Simulation summary

r²SCAN run on In₂Ga₃Sb₅ in F222, S dopant on a Sb site (S_Sb) (next to 4 Ga and 2 Sb), 1/15 substitution finished: a = 3.188 Å, b-axis lattice constant = 7.888 Å, lattice parameter c = 39.62 Å, mean distance between the dopant and its 6 nearest neighbours = 2.852 Å, per-atom volume change ΔV/V0 = -0.810 %
HSE run on Rb2AgTaS4 in P-1, P substituting for S, 1 in 16 finished: a = 5.990 Å, b-axis lattice constant = 7.587 Å, lattice parameter c = 12.45 Å, mean distance between the dopant and its 2 nearest neighbours = 2.423 Å, per-atom volume change ΔV/V0 = 0.548 %
r²SCAN run on NiAs-type barium oxide in P6₃/mmc, Lu dopant on a Ba site (Lu_Ba), Lu doping level: 4.17% finished: a = 3.769 Å, lattice parameter c = 6.567 Å, mean distance between the dopant and its 6 nearest neighbours = 2.341 Å, per-atom volume change ΔV/V0 = -1.658 %
r²SCAN+D3(BJ) run on Sn₃GeSSe₇ in P3m1 finished: a = 3.749 Å, lattice parameter c = 24.68 Å